Simulation summary

Formula  Space group  System  Method  Strain energy per atom [meV/atom]  Direction-averaged in-plane stress σip (positive for tension) [GPa]
Ga7Te10  R32  -2% biaxial strain in the (0001) plane  PET-MAD-S 1.6 (machine-learned potential)  4.067  -1.051